DFT results

We ran DFT-PBEsol on the (100) surface plane of tetragonal ordered CdSe₀.₄Te₀.₆ (I4̄m2, tetragonal) (d_slab = 6.7 Å) and found that its surface energy per unit area is 0.31 J/m^2.
When Au (fcc, Fm-3m) is measured, the mean surface energy is 1.4 J/m². We ran EAM (force field) on the (100) surface of Au (I4/mmm) (15.2 Å film) and found that its surface energy per unit area is 1.49 J/m^2.
We ran rev-vdW-DF2 on the (0001) surface plane of hexagonal Pt₂Si₃ (P6₃/mmc, hexagonal) (d_slab = 18.1 Å) (remark: doubtful: it includes the strain energy of another functional's geometry) and found that its surface energy per unit area is 1.34 J/m^2.
When the (100) surface of D023 HfAl3 (I4/mmm) (6.0 Å film) is calculated with r2SCAN+rVV10 (remark: doubtful: it includes the strain energy of another functional's geometry), the surface energy per unit area is 2.04 J/m^2.
Measurements on Zn (P63/mmc) find a mean surface energy of 0.83 J/m² (solid-vapor, at the melting point). We ran CHGNet 0.3.0 (machine-learned potential) on the (112̄0) surface plane of hcp Zn (d_slab = 9.2 Å) and found that its surface energy per unit area is 0.44 J/m^2.
When the (010) surface plane of orthorhombic PdNiSi₂ (Pmn2₁, orthorhombic) (d_slab = 16.1 Å) is calculated with DFT (LDA) (remark: doubtful: it includes the strain energy of another functional's geometry), the surface energy per unit area is 2.09 J/m^2.
In the lab, ZrO2 (amorphous) shows a mean surface energy of 0.7 J/m² (surface enthalpy, derived from experimental data). When the (001) surface plane of orthorhombic ZrO₂ (Pnma, orthorhombic) (d_slab = 4.8 Å) is calculated with DFT-PBEsol, the surface energy per unit area is 0.84 J/m^2.
We ran RPBE on the (010) surface of WSiGe (Cmmm) (8.0 Å film) (remark: doubtful: it includes the strain energy of another functional's geometry) and found that its surface energy per unit area is 1.48 J/m^2.
When the (112̄0) surface plane of rhombohedral ZrNbCN (R3m, rhombohedral) (d_slab = 6.4 Å) is calculated with rev-vdW-DF2 (remark: doubtful: it includes the strain energy of another functional's geometry), the surface energy per unit area is 3.14 J/m^2.
When the (100) surface plane of tetragonal HfCoNiSi₂ (I4̄m2, tetragonal) (d_slab = 5.6 Å) is calculated with vdW-DF-cx, the surface energy per unit area is 2.84 J/m^2.
We ran rigid-ion Morse (force field) on the (100) surface plane of orthorhombic SrSnO₃ (Pnma, orthorhombic) (d_slab = 8.7 Å) and found that its surface energy per unit area is 1.71 J/m^2.
When the (010) surface of Na4SbVAs4 (I222) (10.5 Å film) is calculated with PET-MAD-S 1.6 (machine-learned potential), the surface energy per unit area is 0.40 J/m^2.
We ran EAM (force field) on the (010) surface plane of D011 NiAl₃ (d_slab = 11.1 Å) and found that its surface energy per unit area is 1.44 J/m^2.
Experiment gives Cu (Fm-3m) a mean surface energy of 1.67 J/m². When the (001) surface plane of Cu (d_slab = 8.9 Å) is calculated with DFT-PBE (remark: doubtful: it includes the strain energy of another functional's geometry), the surface energy per unit area is 1.38 J/m^2.
We ran DFT-r2SCAN on the (100) surface plane of monoclinic ordered Mg₀.₂Zn₀.₈O (C2/m, monoclinic) (d_slab = 17.4 Å) and found that its surface energy per unit area is 2.24 J/m^2.
When the (110) surface of zinc-blende GaN (F-43m) (11.1 Å film) is calculated with DFT-PBE (remark: doubtful: it includes the strain energy of another functional's geometry), the surface energy per unit area is 1.82 J/m^2.
We ran DFT-PBEsol on the (100) surface plane of tetragonal LiFeP (P4/nmm, tetragonal) (d_slab = 3.6 Å) (remark: doubtful) and found that its surface energy per unit area is 1.79 J/m^2.
We ran PET-OMat-S (machine-learned potential) on the (100) surface of Cu3Se2 (P-421m) (9.4 Å film) and found that its surface energy per unit area is 1.00 J/m^2.
When the (101) surface plane of tetragonal BaFe₂As₂ (d_slab = 7.6 Å) is calculated with DFT-r2SCAN (remark: doubtful: it includes the strain energy of another functional's geometry), the surface energy per unit area is 1.22 J/m^2.
When the (11-20) surface of CoFe (R-3m) (7.6 Å film) is calculated with MACE-MPA-0 (machine-learned potential), the surface energy per unit area is 2.37 J/m^2.
When the (101̄0) surface plane of ZnO (d_slab = 11.4 Å) is calculated with PET-MAD-S 1.6 (machine-learned potential), the surface energy per unit area is 1.10 J/m^2.
We ran MACE-MPA-0 (machine-learned potential) on the (001) surface plane of orthorhombic BaSi (Cmcm, orthorhombic) (d_slab = 10.2 Å) and found that its surface energy per unit area is 0.48 J/m^2.
When the (11-20) surface of TaNbC2 (R-3m) (4.7 Å film) is calculated with WC (remark: doubtful: it includes the strain energy of another functional's geometry), the surface energy per unit area is 3.68 J/m^2.
When the (11-20) surface of InBPSb (P3m1) (3.9 Å film) is calculated with PET-OMat-S+D3(BJ) (machine-learned potential), the surface energy per unit area is 0.69 J/m^2.